HSE06 on r2SCAN geometries predicts that an In atom (bonded to 6 O at 2.07 to 2.25 Å) in a-InGaZnO4 obtained at a quenching rate of 3 K ps⁻¹ (defect-free, quenched sample 2) (remark: such values missed their lab check, which had only other elements; a learned potential made the glass) has a C_Q(¹¹⁵In) of -146 MHz.
r2SCAN ΔSCF predicts that a Zn atom (neighbours O at 1.90, 1.90, 1.97 and 2.16 Å; nearest metal Zn at 2.99 Å) in amorphous In-Ga-Zn oxide (In:Ga:Zn = 5:1:6) (defect-free, quenched sample 2) (remark: not checked against measurements; a learned potential made the glass) has a Zn 2p core-level binding energy shift relative to the Zn average in the defect-free film of -0.04 eV.
r2SCAN+rVV10 gives the perovskite modification of SrTiO3 ((001) film at +3% biaxial strain, space group Ima2, pseudocubic axes a ≤ b) (remark: not checked against measurements; the cell is polar, so this may be a frozen ferroelectric's response; omits the quantum motion that keeps real SrTiO3 non-polar) an ionic polarization P_ion (nominal charges) of 29.9 μC/cm².
rev-vdW-DF2//r2SCAN+rVV10 predicts that the reaction HfCl4 → HfCl3* + Cl* at a full inhibitor layer of trimethoxy(propyl)silane (bound by Si(nPr)(OMe)3 → SiC5H13O2* + CH2O* + ½ H2; 2.0 per nm²), less one molecule per cell, on W (110), bare (1.48 nm² cell) (remark: not checked against measurements; the reference layer relaxed to a lower form) has an apparent barrier (transition state vs. separated reactants) of -2.60 eV, an inhibitor-induced shift in transition-state energy (inhibited minus uninhibited surface, each at its best site) of 0.02 eV and a reaction energy to the adsorbed products, relative to the separated reactants of -2.67 eV.
PBEsol + dilute-defect thermodynamics predicts that Ni vacancy in Ni5Al3 (Cmmm) (site of multiplicity 2 and symmetry mmm, with the a axis shorter than b) (remark: the same calculation in r2SCAN missed its lab check on diffusion in compounds) has an effective defect formation energy E_f,eff from the local Arrhenius slope of concentration at 300 °C, stoichiometric compound of 1.42 eV, an Arrhenius formation energy at 300 °C in Al-rich material (0.2 at.% excess Al) of 1.26 eV and an Arrhenius formation energy at 300 °C in Ni-rich material (0.2 at.% excess Ni) of 1.58 eV.
r2SCAN + Landauer transport predicts that the bcc Mo(110) / about 10 Å of melt-quenched W2B / bcc Mo(110) junction (the lowest in energy of 3 small samples, listed from the bottom up, close-packed rows parallel) (remark: this method missed its lab check on sharp joins of pure metals; a learned potential made the glass) has an areal resistance of 2.31 fΩ m², a mean probability of electron backscattering at the interface of 72.8 % and a G/A (Landauer) of 0.3149 ×10¹⁵ S/m².
r2SCAN-D4//ωB97X-D3(BJ) gives the gas-phase dissociative ionization e⁻ + PGMEA → CH3OCH2CH(O)CH3⁺ (rearranged) + CH3CO + 2 e⁻ (parent molecule: 1-methoxy-2-propyl acetate) an E_th (thermochemical, 0 K) of 9.73 eV.
ωB97M-V//ωB97X-D3(BJ) predicts that the gas-phase reaction CH3CH2SH + cyclo[CH2SiH2CH2SiH2] → CH3CH2SSiH2CH2SiH2CH3 (second reactant: a molecular model of a carbosilane ring of two Si; surface modeled: a low-k organosilicate) (remark: not checked against measurements) has a singlet TS enthalpy relative to isolated reactants (T = 298 K) of 168.2 kJ/mol.
r2SCAN-D4//ωB97X-D3(BJ) predicts that gaseous CuO2 (name: copper dioxide) (remark: not checked against measurements; the double hybrid and the other functionals disagree; a ground state's spin is unsure) has a vertical ionization potential of 11.05 eV, an EA_vert of 3.49 eV and an EA (adiabatic) of 3.48 eV.
optB88-vdW//rev-vdW-DF2 gives the reaction CH3OH* → CH3* + OH* on Ru(0001) precovered with 1.9 (EtCp) per nm² (1.59 nm² cell) (remark: the same calculation in rev-vdW-DF2 missed its lab check on clean surfaces' barriers; a structure isn't fully relaxed) a reaction barrier measured from the adsorbed reactant of 1.43 eV, a transition-state energy relative to the separately adsorbed products of 2.14 eV and an apparent activation energy relative to the gas-phase reactant of 0.79 eV.
transition-state theory on HSE06-D3(BJ)//r2SCAN+rVV10 gives the reaction N-H* + Hf(NEtMe)4 → N-Hf(NEtMe)3* + HNEtMe (Hf(NEtMe)4 = tetrakis(ethylmethylamido)hafnium) at a full inhibitor layer of acetic acid (bound by AcOH + NH2* → C2H3O2* + NH3; 4.3 per nm²) on a-Si3N4 with 4.3 NH2/nm² and 4.3 NH/nm² (1.16 nm² cell, gas at 10 Pa) (remark: not checked against measurements; its edge-sharing tetrahedra may be unusually reactive; one patch of a glass that a learned potential made; the slab has a lower form; with estimated vibrations) a log10 k_r (reverse reaction, k_r in s⁻¹) at 250 °C of 6.9 and a log10 of the fraction of impinging molecules that react at 250 °C of -22.0.
r2SCAN ΔSCF on r2SCAN+rVV10 geometries predicts that a C atom (in CH3; bonded to 3 H, and to Ge of the surface) of reacted AlMe3 (split into C2H6Al (on Ge) and CH3 (on Ge)) on p(2×2) asymmetric-dimer reconstruction of clean Ge(100) (coverage 0.78 per nm²) (remark: its lab check passed, but had no case like this; other products may be lower) has a C 1s core ionization energy (relative to the vacuum level of the surface with no adsorbate, calibrated using one experimental peak) of 288.57 eV.
RPBE + defect scattering theory predicts that substitutional Ge in cubic Cu (No. 225) has a dilute-limit defect resistivity per at.% of 3.42 μΩ cm per at.%.
rev-vdW-DF2 gives Zn single atom on pristine 1H-phase NbS2 monolayer, free-standing (remark: not checked against measurements) a barrier to cross the sheet from its landing position of 3.25 eV.
rev-vdW-DF2 gives the reaction Si2H6* → SiH3SiH2* + H* on Si-terminated C54-TiSi2(111) (remark: not checked against measurements) a reaction energy at infinite separation of the adsorbed species of -0.33 eV.
transition-state theory on RPBE with r2SCAN+rVV10's prefactor gives an isolated Cu atom adsorbed at the B-type ledge of Au(111) (triangular microfacet geometry) (remark: the same calculation in r2SCAN+rVV10 missed its lab check on barriers) a hop frequency per pathway on the terrace at 25 °C of 7.8e+10 s⁻¹.
transition-state theory on optB88-vdW//r2SCAN+rVV10 gives the reaction Ru(tmm)(CO)3 → C7H5O3Ru* + H* (by C-H scission; Ru(tmm)(CO)3 = tricarbonyl(trimethylenemethane)ruthenium) at a full inhibitor layer of butanethiol (bound by BuSH → C4H9S* + ½ H2; 5.4 per nm²), less one molecule per cell, on bare Pt(111) (1.67 nm² cell, gas at 10 Pa) (remark: not checked against measurements; an unconfirmed saddle; with estimated vibrations) an Arrhenius activation energy of the surface reaction starting from the adsorbed state at 250 °C of 1.29 eV, a log10(k/s⁻¹) from the adsorbed state at 250 °C of -0.7, a log10 k_r (reverse reaction, k_r in s⁻¹) at 250 °C of 8.9 and a log10 of the fraction of impinging molecules that react at 250 °C of -11.6.
DFT (r2SCAN) predicts that Co migration by the interstitial mechanism in 4H-SiC (P63mc) (path: the lowest for long-range travel within one plane, charge +1) (remark: not checked against measurements) has a diffusion barrier of 2.01 eV and a migration volume (positive if pressure raises the barrier) of 6.2 Å3.
DFT-PBEsol gives boron interstitial at an edge dislocation with Burgers vector b = 1/2⟨110⟩ in cubic Rh (No. 225) (Burgers vector 1/2⟨110⟩, line along ⟨112⟩, glide plane (111), one defect per 9.3 Å of line) (remark: the same calculation in r2SCAN missed its lab check in other metals) a dislocation binding energy E_b (E_b > 0 means attraction) of 0.81 eV.
r2SCAN-D4//ωB97X-D3(BJ) predicts that dissociative electron ionisation of an isolated Hf(GeH3)Cl3 molecule into HfCl3⁺, neutral GeH3 and 2 outgoing electrons (remark: not checked against measurements) has an E_th (thermochemical, 0 K) of 10.33 eV.
ωB97X-D3(BJ) gives the transition state of the gas-phase reaction HfCp2Cl2 + Si(OH)(CH3)(OSiH3)2 → Hf(OSi(CH3)(OSiH3)2)Cp2Cl + HCl (singlet path; second reactant: a molecular model of a silanol beside a methyl; surface modeled: a low-k organosilicate) a d(Hf–Cl) of the breaking bond of 3.38 angstrom, a Mayer bond order of the breaking Hf–Cl bond of 0.37, a d(H–O) of the breaking bond of 1.11 angstrom, a Mayer bond order of the breaking H–O bond of 0.52, a forming Hf–O bond length of 2.14 angstrom and a MBO of the forming Hf–O bond of 0.58.
RPBE + transition-state theory with r2SCAN vibrations predicts that Ti5Si3 (P63/mcm) (stoichiometric crystal) (remark: the same calculation in r2SCAN missed its lab check on diffusion in compounds; a lower path may exist) has an E_a of the formula-unit net-transport diffusivity (not tracer) at 300 °C, ∥ c of 3.84 eV, a log10 of the mass-transport (not tracer) diffusion coefficient of whole formula units in cm²/s at 100 °C along the c axis of -50.8, a log10 of the mass-transport (not tracer) diffusion coefficient of whole formula units in cm²/s at 300 °C along the c axis of -32.7 and a log10 of the mass-transport (not tracer) diffusion coefficient of whole formula units in cm²/s at 400 °C along the c axis of -27.7.
r2SCAN+rVV10 on rescaled r2SCAN geometries gives O trapped at a vacancy of Cu in CuAl2 (I4/mcm) (O next to 4 Al) (remark: not checked against measurements) a ZPE-uncorrected E_bind(O_i–vacancy) with attraction taken as positive of 0.12 eV and a zero-point-corrected vacancy binding energy E_bind of interstitial O (ZPE from r2SCAN, positive when binding is favorable) of 0.12 eV.
DFT (r2SCAN) predicts that zinc-blende SiC (3C, F-43m) with 3.12% B substitution on the C sublattice (1.5×10²¹ dopants/cm³) (periodic array of neutral dopants, at the undoped r2SCAN lattice, no spin-orbit coupling) (remark: the same calculation in HSE06 missed its lab check) has a theoretical ΔE_g on doping (host-like band edges) of -0.220 eV.